[hybrid DFT (HSE06)] C on O's site near the interface of amorphous Al2O3 on amorphous InGaZn4O7, 6.6 Å into the amorphous InGaZn4O7 from interface 1 (remark: one site in one model; shallow levels aren't counted; a nearby site is lower; a lower state of another sort isn't counted; includes a wider rearrangement of the stack): stable charge with the Fermi level at the VBM of amorphous InGaZn4O7 = 6 e, stable charge with the Fermi level at the CBM of amorphous InGaZn4O7 = 2 e
[HISS] O interstitial near the amorphous HfO2/amorphous InGaZn4O7 interface, host a-InGaZn4O7, depth from interface 2: 1.0 Å, bonded neighbors: 2 O at q = +2, 2 Hf and 1 Zn at q = -2 (remark: one site in one model; shallow levels aren't counted; includes a wider rearrangement of the stack; the defect moves or rebonds away from this site; its depth differs with its charge): stable charge with the Fermi level at the VBM of amorphous InGaZn4O7 = 2 e, stable charge with the Fermi level at the CBM of amorphous InGaZn4O7 = -2 e